{"formula": "surface reaction Hf(NH₂)I₂_ads → HfI₂_ads + NH₂_ads at the Hf/N-terminated (100) surface of HfN", "xc": "rev-vdW-DF2", "TS Hf···N distance (bond cleavage) [Å]": 3.16, "magnitude of the TS imaginary frequency with the slab atoms held fixed [1/cm]": 208, "q_Bader(ads) at the TS [e]": -0.80, "zero-point energy contribution to the forward activation barrier [eV]": -0.02}